Formula & Space group & Theory & Result \\
\hline
KFeSe$_2$ & I-42d, #122 & r2SCAN meta-GGA & heat of formation -0.86 eV per atom \\
KSrPd2H4 & P4/mmm & r2SCAN meta-GGA & atomic volume 14.1 A^3/atom \\